| crystal | symmetry | case | functional | result |
|---|---|---|---|---|
| alpha-TeVO<sub>4</sub> | No. 14 | tantalum-for-vanadium substitution, site fraction 1/8 | HSE06 | calculated largest spacing between adjacent energy levels near the Fermi level 2.337 eV; calculated occupied-unoccupied gap 2.337 eV; total spin moment per cell 8 Bohr magnetons; largest local spin magnetic moment μ<sub>spin</sub> 1.624 Bohr magnetons |
| Mg<sub>3</sub>VO<sub>4</sub> | No. 221 | - | r²SCAN | calculated largest spacing between adjacent energy levels near the Fermi level 1.679 eV; calculated occupied-unoccupied gap 1.679 eV |
| Hf<sub>3</sub>S<sub>3</sub>Se<sub>2</sub>Te | - | sheet | HSEsol | calculated largest spacing between adjacent energy levels near the Fermi level 0.686 eV; calculated occupied-unoccupied gap 0.686 eV |
| half-Heusler ThRhSb | - | - | r²SCAN | calculated largest spacing between adjacent energy levels near the Fermi level 0.910 eV; calculated occupied-unoccupied gap 0.910 eV |
| Ga3BN3P | P3m1 | neutral N-on-P antisite, 32-atom cell | r²SCAN | calculated largest spacing between adjacent energy levels near the Fermi level 0.854 eV; calculated occupied-unoccupied gap 0.854 eV |
| Hf<sub>2</sub>ZrGeO<sub>8</sub> | No. 121 | neutral fluorine in an interstitial position, 24-atom supercell | HSE06 | calculated largest spacing between adjacent energy levels near the Fermi level 4.847 eV; calculated occupied-unoccupied gap 0.322 eV; total spin moment per cell 0.998 Bohr magnetons; largest local spin magnetic moment μ<sub>spin</sub> 0.254 Bohr magnetons |
| KGeTaS5 | P-1 | Hf substituting for Ta, 1 in 6 | HSE06 | calculated largest spacing between adjacent energy levels near the Fermi level 1.845 eV; calculated occupied-unoccupied gap 0.000 eV |
| Li<sub>2</sub>SiTeO<sub>6</sub> | No. 146 | neutral vacancy on the silicon sublattice, 70-atom supercell | HSE06 | calculated largest spacing between adjacent energy levels near the Fermi level 2.483 eV; calculated occupied-unoccupied gap 0.572 eV; total spin moment per cell 4 Bohr magnetons; largest local spin magnetic moment μ<sub>spin</sub> 0.641 Bohr magnetons |